Computed values

1. Σ53 (6-41)[11-2] symmetric tilt grain boundary in fcc Ir: DFT (r2SCAN) (remark: not checked against measurements) separation work 4.64 J m⁻²
2. Rh/Rh via interface, fcc (001) on both sides, with 6.9 Cl atoms/nm² at the interface, lower layer first, close-packed rows parallel: DFT (PBEsol) (remark: the same calculation in r2SCAN missed its lab check; an idealized interface; the parted faces rebuild) lowest work of separation over all cuts 1.78 J m⁻²
3. the Σ9 (221)[1-10] symmetric tilt grain boundary in fcc Cu: DFT (r2SCAN) (remark: not checked against measurements) separation work 2.66 J m⁻²
4. the Σ35 (513)[11-2] symmetric tilt grain boundary in bcc Mo: RPBE (remark: not checked against measurements) separation work 3.81 J m⁻²